DFT results

Q: What does DFT-r2SCAN give for Mn in the Σ5 (001) twist grain boundary of FCC Ir (most stable site, one solute atom per 0.74 nm²)?
A: The shortest Mn–Ir interatomic distance involving the solute is 2.76 Å, the q_Bader of the Mn solute is 1.04 e, the Hirshfeld-projected local moment on the Mn impurity atom is 3.80 μ_B and the atomic volume of the Mn solute (Voronoi) is 15.9 Å³.

Task: estimate the DFT-r2SCAN result for Mn_Al at the Σ3 (111)[1-10] STGB in CsCl-type IrAl (most stable site, one solute atom per 0.62 nm²).
Answer: shortest Mn–Ir interatomic distance involving the solute 2.79 Å, shortest Mn–Al interatomic distance involving the solute 3.11 Å, q_Bader of the Mn solute 1.01 e, Hirshfeld-projected local moment on the Mn impurity atom 4.11 μ_B and atomic volume of the Mn solute (Voronoi) 17.5 Å³